First-principles data

- Cd2MgSeTe2 (#156), (0001) in-plane biaxial strain of -1%: PBE cell parameter a 4.513 Å, c 11.19 Å, density 4.907 g/cm^3, mean nearest-neighbour (NN) spacing 2.724 Å, minimum distance from Mg to its nearest neighbors 2.588 Å, longest center-to-vertex distance in the Mg coordination polyhedron 2.787 Å
- Ag2In2Sn (Cm), -1% biaxial strain in the (100) plane: PBEsol cell parameter a 9.682 Å, b 4.247 Å, c 6.692 Å, density 8.718 g/cm^3, mean nearest-neighbour (NN) spacing 2.925 Å, minimum distance from In to its nearest neighbors 2.887 Å